Compound & Symmetry & Case & Theory & Remark & Result \\
\hline
hydroxylated monoclinic ZrO2(-111), with 4.5 bridging OH per nm² & - & reaction O-H* + Zr(OMe)4 → O-Zr(OMe)3* + MeOH (first ligand exchange), 1.33 nm² cell & HSE06-D3(BJ)//r2SCAN+rVV10 & r2SCAN+rVV10 missed its lab check on barriers & activation barrier (from the adsorbed state) 0.68 eV; transition-state energy (relative to the separated reactants) -3.53 eV; reverse barrier (from the adsorbed products) 0.13 eV; overall barrier (largest rise from any state to a later one, desorption included) 1.14 eV \\
bixbyite In2O3 & Ia-3 & Zn on In's site next to a vacancy of In, on the In site with 6 O neighbours at a mean 2.18 Å and the In site with 6 O neighbours at a mean 2.19 Å, net spin 0 μB at charge -2 and 1 μB at charge -3, in a metastable form at charge -2 & DD-r2SCAN & one charge is never the lowest (negative U); a lower electronic state was found; the pair isn't bound at some charges; one vibration describes it poorly; from an extrapolated curve; such barriers missed their lab check, and real ones can be far lower & Marcus capture barrier (electron capture at charge -2) 0.49 eV \\
a-InZnO (In:Zn = 1:2) & - & O atom (bonded to 3 Zn; 3.33 Å from the defect) at an O vacancy holding one H (charge -1; as H on metal; the missing O was bonded to 3 In and 1 Zn; nearest metals In at 2.2 Å, In at 2.2 Å, Zn at 2.3 Å, In at 2.3 Å and In at 3.1 Å) & HSE06 on r2SCAN geometries & such values missed their lab check; a learned potential made the glass; it may ionize in a larger cell; metals trap two of the electrons, and in HSE06 such forms are almost never as stable as charge +1 & quadrupole coupling C_Q of ¹⁷O 4.79 MHz \\
amorphous Al2O3 with no adsorbates or capping groups & - & etch step (*Cl)(*O)(*OH)2AlCl2 → the surface without it + AlCl3(g) (AlCl3 leaving; once the site has reacted with 3 HCl), at the Al that starts bonded to O at 1.87, O at 1.94, O at 1.99, Cl at 2.25, Cl at 2.35 and Cl at 2.43 Å, whose 1.94 Å bond breaks, whose 1.87 Å bond breaks, whose 1.99 Å bond breaks, 1.11 nm² cell & rev-vdW-DF2//r2SCAN+rVV10 & not checked against measurements; it's only for a move to another site; one patch of a glass that a learned potential made & reaction energy (to the adsorbed products, before desorption) 0.20 eV \\
gaseous FeCp(NH2) & - & name: amido(cyclopentadienyl)iron & G0W0@ωB97X-D3(BJ)//ωB97X-D3(BJ) & not checked against measurements & binding energy of occupied level 7 (counted from the highest, with levels of like energy grouped) 9.2 eV; binding energy of occupied level 8 (counted from the highest, with levels of like energy grouped) 10.4 eV; binding energy of occupied level 9 (counted from the highest, with levels of like energy grouped) 10.5 eV; binding energy of occupied level 10 (counted from the highest, with levels of like energy grouped) 11.4 eV; binding energy of occupied level 11 (counted from the highest, with levels of like energy grouped) 11.9 eV; binding energy of occupied level 12 (counted from the highest, with levels of like energy grouped) 12.3 eV \\
amorphous In-Ga-Zn-O (In:Ga:Zn = 1:4:1) & - & Ga atom (bonded to 6 O; 4.00 Å from the defect) at interstitial H (charge -1; as a hydroxyl; nearest metals Ga at 2.4 Å, Ga at 2.6 Å, Zn at 2.7 Å, Ga at 2.8 Å and In at 3.0 Å) & HSE06 on r2SCAN geometries & such values missed their lab check; a learned potential made the glass; it may ionize in a larger cell; metals trap two of the electrons, and in HSE06 such forms are almost never as stable as charge +1 & quadrupole coupling C_Q of ⁷¹Ga 9.6 MHz \\
an α-In2Se3-type monolayer of Ga2Se2Te (Se-Ga-Te-Ga-Se from the bottom) & - & lowest form kept from a search in a 2×2 cell, on the polar form's lattice, space group P1 & r2SCAN+rVV10 & not checked against measurements; rough, as the gap is nearly or fully closed; the polar form is unstable; only roughly relaxed, and may have returned to the polar or another known form & magnitude of the electrostatic potential step across it 0.41 V; thickness between its outer atomic planes 7.27 Å \\
interstitial H in amorphous InGaZnO4 of low density (5.53 g/cm³) & - & mean over sites & HISS + transition-state theory with r2SCAN prefactors & a learned potential made the glass; not checked against measurements; leaves out hops that are too fast for the theory, which lowers the mean & log10 of the lowest-barrier hop's rate per second (charge +1, the proton moves to another O, at 400 °C) 7.5 \\